PBEsol gives a substitutional Hg impurity at the In site (HgIn) in La4RhIn in C2/c (1 out of 4) an energy of substitution of -0.04 eV.

SevenNet-l3i5 (machine-learned potential) predicts that a substitutional Hg impurity at the Cd site (HgCd) in Cu2CdSnS4 in Pmn21 (1 out of 4) has an energy of substitution of 0.95 eV.

HSE06 gives a substitutional Pt impurity at the Au site (PtAu) (site 1 of 2) in Ba8RhAu4 in R-3m (1 out of 8) (remark: doubtful: it includes the strain energy of another functional's geometry) an energy of substitution of -0.05 eV.

PBEsol predicts that Hf substituting for Sc in Sc2PdAu in P4/mmm (1 in 16) has an energy of substitution of 0.65 eV.

HSE06 gives a substitutional P impurity at the S site (PS) (site 3 of 4) in Hg2Zn3S4Se in Cm (1 out of 20) an energy of substitution of 2.38 eV.

PET-OMat-S (machine-learned potential) gives a substitutional Gd impurity at the Ba site (GdBa) in B8 BaO (1 out of 18) an energy of substitution of -1.56 eV.

BEEF-vdW predicts that a substitutional Pb impurity at the Sb site (PbSb) in Yb4Rh7Sb6 in Im-3m (1 out of 24) has an energy of substitution of 1.03 eV.

PBEsol gives a substitutional Ba impurity at the La site (BaLa) in LaPd4Al in Cmmm (1 out of 6) an energy of substitution of 1.20 eV.